- adsorbate-free Cu (100) facet, surface Cu atom (bonded to 8 Cu, and to N of the adsorbate; 0.1 Å above the adsorbate-free surface's top heavy atom) beside intact adsorbed pyridine, coverage 0.99 per nm²: PBEsol ΔSCF on r2SCAN+rVV10 geometries (remark: its lab check passed, but had no case like this) binding energy of the Cu 2p3/2 photoemission line (zero at the Fermi level, calibrated using one measured line) 932.58 eV, Cu 2p3/2 binding energy shift relative to the substrate peak -0.23 eV